First-principles data

At the r2SCAN meta-GGA level, ordered HgSe₀.₅S₀.₅ [P4̄m2] shows a net magnetization of 0.00 μB/atom.

At the r²SCAN+rVV10 level, RbBaTaS₄ [Pnma] shows a net magnetization of 0.00 μB/atom.

According to r²SCAN+rVV10, SrPo [Fm-3m] has a net magnetization of 0.00 μB/atom.

At the r2SCAN meta-GGA level, TaNi₅Cu₂ [I4/mmm] shows a net magnetization of 0.00 μB/atom.